Calculated properties

According to HSE06 hybrid DFT, BiGa2OF7 [Imm2] has a net magnetic moment of 0.00 μB/atom.
At the r2SCAN meta-GGA level, Ca2AgBiS4 [Cmmm] shows a net magnetic moment of 0.00 μB/atom.
According to r2SCAN+U, Mg4MnO5 [P-6m2] has a net magnetic moment of 0.00 μB/atom.
According to r2SCAN+U+rVV10, RbMnFeCl6 [Pmmm] has a net magnetic moment of 0.00 μB/atom.
At the DFT (PBE) level, Li11O2Br7 [I4/mmm] shows a net magnetic moment of 0.00 μB/atom.
At the r2SCAN+rVV10 level, CsSiI3 [R3m] shows a net magnetic moment of 0.00 μB/atom.
According to r2SCAN meta-GGA, YNi2Tl [Pmma] has a net magnetic moment of 0.00 μB/atom.
According to r2SCAN+U, CoVSiO5 [Cc] has a net magnetic moment of 0.00 μB/atom.